[DFT (PBE)] rutile-type rhodium(IV) oxide, (100) facet, 8.9 Å film: average DOS within approximately ±0.2 eV of the Fermi level = 0.861 states/eV per atom
[r2SCAN meta-GGA] WSiGe (space group Cmmm): average DOS within approximately ±0.2 eV of the Fermi level = 0.115 states/eV per atom
[r2SCAN meta-GGA] metallic silver, (111) slab, about 10 Å thick, with Al for the outermost Ag: average DOS within approximately ±0.2 eV of the Fermi level = 0.356 states/eV per atom
[PW91] PdSi (space group P4/nmm), (001) surface, 10.1 Å film (remark: doubtful): average DOS within approximately ±0.2 eV of the Fermi level = 0.231 states/eV per atom
[DFT-LDA] HfSeTe (space group P3m1), 2D slab, 4 layers: average DOS within approximately ±0.2 eV of the Fermi level = 0.240 states/eV per atom
[DFT (PBE)] SnSi4CGe4 (space group Imm2): average DOS within approximately ±0.2 eV of the Fermi level = 0.112 states/eV per atom, polycrystalline shear modulus in the Voigt-Reuss-Hill approximation = 50.31 GPa, aggregate Young's modulus Y (VRH) = 124.2 GPa, Poisson's ratio (Voigt–Reuss–Hill average) = 0.234, empirical-model Hv = 7.597 GPa, polycrystalline longitudinal sound velocity = 5.810 km/s
[DFT (PBE)] InLiO (space group P4/mmm), (110) facet, 4.1 Å film: average DOS within approximately ±0.2 eV of the Fermi level = 0.223 states/eV per atom
[RPBE] NbMo (space group Pm-3m), (110) facet, 11.4 Å film: average DOS within approximately ±0.2 eV of the Fermi level = 0.845 states/eV per atom
[DFT (PBE)] Ti2CSn MAX phase, (11-20) facet, 6.3 Å film: average DOS within approximately ±0.2 eV of the Fermi level = 0.877 states/eV per atom
[MS2] zinc metal, (0001) slab, about 7 Å thick, with Ag for the outermost Zn (remark: doubtful): average DOS within approximately ±0.2 eV of the Fermi level = 0.307 states/eV per atom
[DFT-LDA] TaMo4 (space group Fmmm), (010) facet, 9.1 Å film: average DOS within approximately ±0.2 eV of the Fermi level = 0.876 states/eV per atom
[r2SCAN meta-GGA] ZrTiNbN3 (space group P3m1), (11-20) surface, 6.2 Å film: average DOS within approximately ±0.2 eV of the Fermi level = 0.488 states/eV per atom
[DFT (PBEsol)] cadmium tin diphosphide (space group P3m1): average DOS within approximately ±0.2 eV of the Fermi level = 0.165 states/eV per atom, avg. Fermi velocity vF = 2.969 10⁵ m/s
[DFT (PBE)] RuNi (space group P4/mmm), (110) facet, 12.8 Å film: average DOS within approximately ±0.2 eV of the Fermi level = 1.579 states/eV per atom
[DFT-LDA] WTiO4 (space group I-4m2): average DOS within approximately ±0.2 eV of the Fermi level = 0.304 states/eV per atom
[DFT (PBE)] CsCl-type TiRu, (110) facet, 10.9 Å film: average DOS within approximately ±0.2 eV of the Fermi level = 0.717 states/eV per atom
[WC] Ti2NbN3 (space group I4/mmm), (001) facet, 12.8 Å film: average DOS within approximately ±0.2 eV of the Fermi level = 0.470 states/eV per atom
[RPBE] LiAg2 (space group P-3m1), (0001) facet, 13.7 Å film: average DOS within approximately ±0.2 eV of the Fermi level = 0.305 states/eV per atom
[r2SCAN meta-GGA] Co3Ag (space group I4/mmm): average DOS within approximately ±0.2 eV of the Fermi level = 0.715 states/eV per atom, avg. Fermi velocity vF = 3.905 10⁵ m/s, spin polarization near EF = -65.82 %, maximum local spin moment = 2.003 μB
[DFT-LDA] D019 Mg3Sn: average DOS within approximately ±0.2 eV of the Fermi level = 0.461 states/eV per atom
[DFT (PBE)] Fe2PtNi9 (space group P-3m1), (0001) surface, 12.4 Å film: average DOS within approximately ±0.2 eV of the Fermi level = 1.130 states/eV per atom, spin polarization near EF = -69.56 %, maximum local spin moment = 3.075 μB
[DFT (PBE)] GeSiC (space group C2/m): average DOS within approximately ±0.2 eV of the Fermi level = 0.066 states/eV per atom
[DFT (PBEsol)] WCo (space group P-6m2): average DOS within approximately ±0.2 eV of the Fermi level = 1.046 states/eV per atom, spin polarization near EF = -13.65 %, maximum local spin moment = 0.421 μB
[DFT (PBEsol)] fcc lanthanum metal, (110) facet, 10.9 Å film: average DOS within approximately ±0.2 eV of the Fermi level = 1.524 states/eV per atom